Simulation summary

GeSn3S5Se3 (Pm), +0.8% biaxial strain in the (001) plane by PET-MAD-S 1.6+D3(BJ) (machine-learned potential) -> E(ε) − E(0) 1.420 meV/atom, average in-plane stress (tensile positive) 1.208 GPa
MoTe2, sheet, -1.2% biaxial strain in its plane by HSE06 (remark: doubtful: it includes the strain energy of another functional's geometry) -> E(ε) − E(0) -2.571 meV/atom
PdNi2 (C2/c), -1.6% biaxial strain in the (010) plane by PET-OMat-S (machine-learned potential) -> E(ε) − E(0) 6.591 meV/atom, average in-plane stress (tensile positive) -5.293 GPa
LaYTa2O8 (P2), +1.6% uniaxial strain along [001], other dimensions held by SevenNet-l3i5+D3(BJ) (machine-learned potential) -> E(ε) − E(0) 2.644 meV/atom, uniaxial stress (tension positive) 4.062 GPa